compound	symmetry	case	method	remark	maximum zone-center phonon frequency (no LO-TO splitting) [cm⁻¹]
AuNi3	Pm-3m	-	PBEsol	without LO-TO splitting	257
triclinic GaAgGeSeS3	P1	-	PET-OMat-S+D3(BJ) (machine-learned potential)	without LO-TO splitting	371
trigonal ZrSnSe$_{2}$Te$_{2}$	P3m1	-	r2SCAN+rVV10	without LO-TO splitting	232
tetragonal AgAlSiS$_{4}$	I-4	-	r2SCAN	without LO-TO splitting	524
monoclinic BaZrS$_{3}$	C2/m	-	PBEsol	without LO-TO splitting	360
triclinic Al$_{2}$SeSCl$_{2}$	P-1	-	PET-OMAD-S+D3(BJ) (machine-learned potential)	doubtful: it relaxed to a cell whose proportions differ from the given one's by over 8%; without LO-TO splitting	546
trigonal SrFe$_{2}$F$_{6}$	P-31m	-	PBEsol	without LO-TO splitting	449
CuNb2Sb3	P-4m2	-	r2SCAN	without LO-TO splitting	223
cubic Pt$_{7}$Zn	Fm-3m	-	PET-OMat-S (machine-learned potential)	without LO-TO splitting	195
trigonal CsIrS2	P-3m1	-	r2SCAN	without LO-TO splitting	342
cubic TaCu$_{3}$	Pm-3m	-	SevenNet-l3i5 (machine-learned potential)	without LO-TO splitting	145
trigonal LaScNi$_{2}$Sn$_{2}$	P-3m1	under +2.25% shear between [11-20] and [0001]	r2SCAN	without LO-TO splitting	233
Zr4AuSnC2	P-6m2	-	MACE-MPA-0 (machine-learned potential)	without LO-TO splitting	469
Fe3Si	Fm-3m	-	r2SCAN	without LO-TO splitting	346
Pb3CdSnTe5	R3m	-	PET-OMAD-S (machine-learned potential)	without LO-TO splitting	131
tetragonal CoNi$_{2}$Ga$_{3}$	P4/mmm	-	PET-OMat-S (machine-learned potential)	without LO-TO splitting	223